{"formula": "LiZrRhPb", "sg": "F-43m", "xc": "rVV10", "remark": "doubtful", "hole conductivity effective mass (directional harmonic mean) [m₀]": 0.949}
{"formula": "Fr3HI2", "sg": "P-3m1", "xc": "HSEsol", "computed Eg^dir [eV]": 3.730, "G_VRH [GPa]": 4.23, "aggregate Young's modulus Y (VRH) [GPa]": 10.92, "second-order elastic constant C11 [GPa]": 12.27, "second-order elastic constant C12 [GPa]": 5.81, "second-order elastic constant C13 [GPa]": 7.20}
{"formula": "HgTe", "sg": "#216", "xc": "WC", "remark": "doubtful: it includes the strain energy of another functional's geometry", "energy difference ΔE with respect to the P63/mmc phase [meV/atom]": -143.6}
{"formula": "ordered Hf₀.₅Zr₀.₅C", "sg": "#164", "xc": "SOGGA", "mean atomic volume [Å³/atom]": 12.4}